Computed values

D022 TaNi3 (space group I4/mmm, No. 139), -3.6% equibiaxial strain in (001) by LDA+SOC → DOS within ~0.2 eV of E_F 0.370 states/eV per atom, average band velocity magnitude at E_F 4.411 10⁵ m/s
Mg3CuS3Se (space group Cm), on the lattice of Mg3CdS3Se by DFT (PBEsol) → DOS within ~0.2 eV of E_F 0.587 states/eV per atom
Ba3Mg2Zn (space group P4/mmm) by HISS+SOC → DOS within ~0.2 eV of E_F 0.698 states/eV per atom
tetragonal LaY4Cu (space group P4/mmm, No. 123), using the LaY4Ag cell parameters by DFT (LDA) → DOS within ~0.2 eV of E_F 1.553 states/eV per atom
cubic Pt7Ni (space group Fm-3m, No. 225), +2% equibiaxial strain in (001) by PBEsol+SOC → DOS within ~0.2 eV of E_F 1.629 states/eV per atom, max. atomic spin moment m_s 0.789 μB, largest absolute orbital contribution to an atom's magnetic moment 0.044 μB
tetragonal Sc5Co4Ni (space group P4/mmm, No. 123), uniaxial [100] strain of +0.8% by DFT (LDA) → DOS within ~0.2 eV of E_F 0.672 states/eV per atom, max. atomic spin moment m_s 0.000 μB
tetragonal SrCo2Ge2 (space group I4/mmm, No. 139) by DFT (LDA) → DOS within ~0.2 eV of E_F 0.518 states/eV per atom
tetragonal CaTaIr2Al (space group I-4m2, No. 119), using the CaZrIr2Al cell parameters by DFT (PBEsol) → DOS within ~0.2 eV of E_F 0.648 states/eV per atom, free-carrier plasma energy averaged over all directions 3.470 eV, in-plane Drude plasma frequency 3.385 eV, c-axis unscreened plasma energy 3.633 eV, direction-averaged resistivity scaling figure of merit (ρ_0λ) 14.96 10⁻¹⁶ Ω m², basal-plane ρλ 15.88 10⁻¹⁶ Ω m²
Zr3NiO (space group Cmcm), -0.75% biaxial strain in the (010) plane by DFT (LDA) → DOS within ~0.2 eV of E_F 0.695 states/eV per atom
rhombohedral TiHf2Nb3C3 (space group R3, No. 146) by DFT (LDA) → DOS within ~0.2 eV of E_F 1.002 states/eV per atom
tetragonal LaFe2Ge2 (space group I4/mmm, No. 139) by r²SCAN+SOC → DOS within ~0.2 eV of E_F 0.691 states/eV per atom
tetragonal HfTaIn4 (space group P4/mmm, No. 123), +2% equibiaxial strain in (001) by hybrid DFT (HSE06) → DOS within ~0.2 eV of E_F 0.447 states/eV per atom, E_strain 8.665 meV atom⁻¹, ⟨σ_∥⟩ (tension positive) 2.927 GPa
Rh2CuAl3 (space group Cmmm) by r²SCAN+rVV10 → DOS within ~0.2 eV of E_F 0.393 states/eV per atom
trigonal Ti3TeSe5 (space group P31m, No. 157) by rVV10 → DOS within ~0.2 eV of E_F 0.388 states/eV per atom
trigonal WMoSi2C4 (space group P3m1, No. 156), +2% uniaxial deformation along [0001], cell otherwise fixed by DFT (PBEsol) → DOS within ~0.2 eV of E_F 0.422 states/eV per atom, E_strain 6.985 meV atom⁻¹, uniaxial stress σ (positive in tension) 9.597 GPa
tetragonal Ag2Zn (space group I4/mmm, No. 139), +2.4% equibiaxial strain in (100) by optB88-vdW → DOS within ~0.2 eV of E_F 0.286 states/eV per atom, average band velocity magnitude at E_F 11.74 10⁵ m/s, ⟨σ_∥⟩ (tension positive) 1.004 GPa